Calculated properties

| crystal | symmetry | system | functional | ⁷³Ge quadrupolar coupling constant [MHz] | spin-up minus spin-down electron count in the atom's Voronoi cell [electrons] |
|---|---|---|---|---|---|
| rutile GeO$_2$ | P4$_2$/mnm | N atom occupying an O lattice site, charge 0, spin 1/2, about C2v symmetry, nucleus: Ge with 6 O at 1.88 to 1.91 Å, 4.35 Å from the atom with the most spin | PBEsol on HSE06 geometries | 12.4 | -0.001 |